With GGA-PBEsol, we obtain for a neutral Sn antisite on the S site (Sn_{S}) in SnGeSSe in No. 160 (28-atom simulation cell) a theoretical energy gap between occupied and unoccupied states of 0.000 eV. With GGA-PBE, we obtain for a Pb dopant on a Sn site (Pb_{Sn}) (next to 3 Ge and 1 Si) in ordered Si0.5Ge0.25Sn0.25 in No. 6 (doped with 12.5% Pb, biaxially strained by +1.5% in the (010) plane ({11-20} in parent hexagonal indices)) a theoretical energy gap between occupied and unoccupied states of 0.000 eV. With PBE+D3(BJ), we obtain for a neutral Al vacancy defect (Vac_{Al}) (site 2 of 4) in ordered In0.2Al0.8Sb in No. 8 (30-atom simulation cell) a theoretical energy gap between occupied and unoccupied states of 0.000 eV. With DFT-LDA, we obtain for an In dopant on a W site (In_{W}) (next to 6 S) in ordered WS1.5Te0.5 in No. 164 (25% In-doped) a theoretical energy gap between occupied and unoccupied states of 0.000 eV. With HSE06@PBE, we obtain for a N dopant on an O site (N_{O}) (site 2 of 6) in Ga4SnSiO10 in No. 38 (10% N-doped) a theoretical energy gap between occupied and unoccupied states of 1.710 eV, a net spin magnetic moment per cell of 1 μB and a maximum atom-resolved spin moment of 0.286 μB. Calculations on a neutral N interstitial in Ge2SiN4 in Cc (28-atom cell) with mBJ yield a theoretical energy gap between occupied and unoccupied states of 1.748 eV. Calculations on a neutral In antisite on the Ga site (In_{Ga}) (next to 1 Ga and 3 Se) in In2Ga2Se3Te in No. 1 ((100) biaxial strain ε = +1% (indexed on the ordered crystal's axes), 32 atoms per cell) with DFT-LDA yield a theoretical energy gap between occupied and unoccupied states of 0.147 eV. Calculations on a neutral Mo vacancy (site 3 of 4) in Mo4SSe7 in Cm (24-atom cell) with r²SCAN yield a theoretical energy gap between occupied and unoccupied states of 0.000 eV. With AM05, we obtain for S substituting for N (next to 6 Sc) in YSc4N5 in C2/m (1 in 15) a theoretical energy gap between occupied and unoccupied states of 0.000 eV. Calculations on a neutral Ga vacancy defect (Vac_{Ga}) in ordered In0.5Ga0.5N in No. 115 ((001) biaxial strain ε = -0.5% (indexed on the ordered crystal's axes), 32 atoms per cell) with PBEsol0 yield a theoretical energy gap between occupied and unoccupied states of 1.322 eV, a net spin magnetic moment per cell of 3 μB and a maximum atom-resolved spin moment of 0.513 μB. With r²SCAN, we obtain for a neutral Nb vacancy defect (Vac_{Nb}) in niobium iron antimonide half-Heusler (24-atom simulation cell) a theoretical energy gap between occupied and unoccupied states of 0.000 eV. Calculations on an Au dopant on an Ag site (Au_{Ag}) in LaAgZnAs2 in No. 156 (1 of 6 replaced) with GGA-PBEsol yield a theoretical energy gap between occupied and unoccupied states of 0.179 eV.